formula & symmetry & case & method & mean nearest-neighbor separation [Å] & average nearest-neighbor distance at the 4-coordinate Al site [Å] \\
\hline
ordered AlP$_{0.75}$Sb$_{0.25}$ & P3m1 & lattice fixed to that of Ga$_{4}$P$_{3}$Sb & r2SCAN meta-GGA & 2.398 & 2.440 \\